HSE06 hybrid DFT gives CuZnHgBSe4 (I-4) a mean atomic volume of 21.1 Å3/atom.